formula; space group; system; method; valence band maximum below the vacuum level [eV]
ScSbO4; P21/c; (001) surface, 10.5 Å film; HISS; 8.6
monoclinic HgRbBr3 (110); No. 12; 8.3 Å slab; GGA-PBEsol; 6.6
orthorhombic Ga3N2P (100); No. 44; 8.5 Å slab; r²SCAN; 5.6
Cd4Se3Te; R3m; (11-20) surface, 8.7 Å film; HSE06; 6.1
tetragonal Al2MgGeN4 (100); No. 121; 6.8 Å slab; r²SCAN; 6.0
rhombohedral LuCsTe2 (11-20); No. 166; 4.4 Å slab; GGA-PBEsol; 4.8
In2Ga3Sb5; I-4m2; (100) surface, 6.7 Å film; PBEsol+D3; 4.5
YFBr2; P63/mmc; sheet, 1 layer; N12; 7.3
In2S2Se; -; two-dimensional (2D) nanosheet; GGA-PBEsol; 6.5
monoclinic SrGeSe3 (001); No. 12; 4.7 Å slab; HSE06; 6.1
trigonal AlInAs2 (11-20); No. 156; 8.3 Å slab; r²SCAN; 5.5
trigonal SnPb2S2Te (10-10); No. 164; 7.4 Å slab; r²SCAN; 5.3
BaMoO4; P21/m; (001) surface, 14.9 Å film; HLE17; 7.2
monoclinic Cd2Rb2OSe2 (010); No. 12; 10.6 Å slab; r²SCAN; 4.8
tetragonal PdGd2BaO5 (101); No. 127; 6.5 Å slab; GGA-PBEsol; 3.9
tetragonal Cd3BeS4 (100); No. 121; 14.0 Å slab; WC; 6.1